Calculated properties

r2SCAN meta-GGA gives an O atom (bonded to 1 In and 2 Zn; 2.99 Å from the defect) at interstitial H (charge -1; as H on metal; nearest metals Zn at 1.8 Å, In at 2.0 Å, In at 2.4 Å, Ga at 2.7 Å and Ga at 2.7 Å) in InGaZnO₄ (amorphous, quench rate = 3 K/ps) (remark: not checked against measurements; a learned potential made the glass; usually not the lowest form at this charge; without the cell's charged background, about 0.2 eV higher per unit of positive charge; with the core hole its sign may differ) an initial-state O 1s binding energy relative to the average for oxygen in the defect-free film of -0.44 eV and an initial-state O 1s core-level shift (CLS) from the same atom's binding energy in the pristine structure of -0.17 eV.